We ran PBE0 on AlSb (F-43m) (+1.6% uniaxial strain along [110]) and found that its computed smallest direct gap is 2.656 eV. Experiment gives unstrained AlSb (F-43m) a smallest direct gap of 2.22 eV (300 K, optical).

When hexagonal PbTaTe₃ (P6₃/mmc, hexagonal) (at 3 GPa) is calculated with DFT (PBEsol), the volume is 27.4 Å³/atom.

We ran WC on orthorhombic HfPtSi (Pnma, orthorhombic) and found that its computed band gap is 0.00 eV.

We ran DFT (PBEsol) on Fe2Co3MnNi2 (Pmmm) and found that its volume is 10.9 Å³/atom.